Simulation summary

Compound, Case, Theory, Remark, Result
Mo Σ5 (001) twist GB (bcc) with Re, one segregated atom for every 0.99 nm² of boundary, DFT (r2SCAN), not checked against measurements, "free-surface segregation energy, ΔE_seg^FS, relative to substitutional solute in bulk Mo, for the lowest-energy site on either fracture surface (negative = segregation favored) -0.15 eV"
Si at the Mo(110)/α-quartz SiO₂(0001) coincidence interface with O-terminated SiO₂, "areal solute density 1/1.19 nm⁻², commensurate 17:6 surface cells, θ = 4.7°, ε(SiO₂) = -0.9%, -4.3%", DFT (r2SCAN), "not checked against measurements; an idealized interface, with no sites tried inside the SiO2; the partner has distorted; the conductor would break within itself first; the fracture surfaces are metastable; the bare oxygen-rich face may have a lower form", "E_seg,FS (solute, bulk Mo substitutional site to Mo fracture surface, negative if bound) -1.40 eV"